Calculated properties

When La2GaAl2Si3 (Pm) is calculated with PBEsol, the enthalpy of formation is -0.52 eV per atom.